DFT results

monoclinic CaGa₂O₄ was studied in an optimally tuned hybrid (PBE-based, with a spin-orbit correction), where its computed direct–fundamental bandgap difference (optimally tuned hybrid functional) equals 0.00 eV.